| compound | space group | system | theory | remark | result |
|---|---|---|---|---|---|
| Pt-Pd-Al compound Pt2PdAl | P4/mbm, tetragonal | neutral Pt on the Pd site, 32 atoms/cell | DFT-HSE06 | - | density of states N(E) averaged over approximately E_F ± 0.4 eV 0.461 states/eV per atom |
| Mn-Fe-Al compound MnFeAl4 | P4/mmm, tetragonal | - | MS-B86bl | - | density of states N(E) averaged over approximately E_F ± 0.4 eV 0.262 states/eV per atom; spin polarisation near the Fermi level -70.42 %; maximum spin magnetic moment on a single atom 1.126 μB |
| Zr2Ti5N7 | R-3m | Pb substituting for Ti (site 3 of 3), 6.67% Pb | r2SCAN+SOC | - | density of states N(E) averaged over approximately E_F ± 0.4 eV 0.410 states/eV per atom |
| NiAg2Zn5 | I4/mmm | neutral Ni vacancy, 32-atom cell | DFT-PBEsol | - | density of states N(E) averaged over approximately E_F ± 0.4 eV 0.269 states/eV per atom |
| V-Cr compound V3Cr | C2/m, monoclinic | - | vdW-DF2 | doubtful: this method may have relaxed the cell to another structure than the given one | density of states N(E) averaged over approximately E_F ± 0.4 eV 1.365 states/eV per atom |
| Fe2SSe | P4mm | neutral Fe vacancy, 32-atom cell | r2SCAN+rVV10 | - | density of states N(E) averaged over approximately E_F ± 0.4 eV 0.912 states/eV per atom; spin polarisation near the Fermi level -6.76 %; M_tot per cell 41.28 μB; maximum spin magnetic moment on a single atom 2.748 μB |
| YbPt2 | Fd-3m | Ir substituting for Pt, 1 in 16 | DFT-r2SCAN | doubtful | density of states N(E) averaged over approximately E_F ± 0.4 eV 4.239 states/eV per atom |
| Zr-Fe-Zn compound ZrFeZn4 | F-43m, cubic | Cr replacing Fe, sublattice concentration 1/4 | DFT-PBEsol | - | density of states N(E) averaged over approximately E_F ± 0.4 eV 0.364 states/eV per atom; spin polarisation near the Fermi level -46.34 %; M_tot per cell 2 μB; maximum spin magnetic moment on a single atom 1.297 μB |
| Hf-Cr-Al compound HfCrAl4 | Pmma, orthorhombic | neutral N in an interstitial position, 24 atoms/cell | rev-vdW-DF2 | - | density of states N(E) averaged over approximately E_F ± 0.4 eV 0.531 states/eV per atom; spin polarisation near the Fermi level -7.61 %; M_tot per cell 3.74 μB; maximum spin magnetic moment on a single atom 0.984 μB |
| BaPdSnSi2 | I4mm | neutral Pd-on-Si antisite, 25-atom cell | DFT-PBEsol | - | density of states N(E) averaged over approximately E_F ± 0.4 eV 0.375 states/eV per atom |
| Ag-Cu compound Ag7Cu2 | R-3, rhombohedral | Cd replacing Cu, sublattice concentration 1/8 | HSEsol | doubtful | density of states N(E) averaged over approximately E_F ± 0.4 eV 0.195 states/eV per atom |
| Cu10Sn3 | P63/m | Au substituting for Cu (site 1 of 4), 1 in 20 | r2SCAN-L | - | density of states N(E) averaged over approximately E_F ± 0.4 eV 0.229 states/eV per atom |
| CaMg5Y4 | P4/mmm | - | DFT-PBEsol | - | density of states N(E) averaged over approximately E_F ± 0.4 eV 1.003 states/eV per atom |
| vanadium phosphide (V3P) | Pm-3n, cubic | neutral P vacancy defect, 32 atoms/cell | r2SCAN-L | doubtful: the average over energy may be far from the value at the Fermi level itself, and can even change the other way | density of states N(E) averaged over approximately E_F ± 0.4 eV 0.980 states/eV per atom |
| Ag-Sn compound Ag6Sn5 | C2/m, monoclinic | - | DFT-PBEsol | - | density of states N(E) averaged over approximately E_F ± 0.4 eV 0.352 states/eV per atom |
| A15 Mo3Al | Pm-3n, cubic | Bi replacing Mo, sublattice concentration 1/24 | DFT-HSE06 | - | density of states N(E) averaged over approximately E_F ± 0.4 eV 0.401 states/eV per atom |